Calculated properties

r2SCAN+SOC predicts that MgSnF6 in R-3 (remark: doubtful: it includes the strain energy of another functional's geometry) has an enthalpy of formation of -3.16 eV per atom. r2SCAN+rVV10 predicts that Sr2Pd2Ga in Immm (remark: doubtful: it includes the strain energy of another functional's geometry) has an enthalpy of formation of -0.68 eV per atom.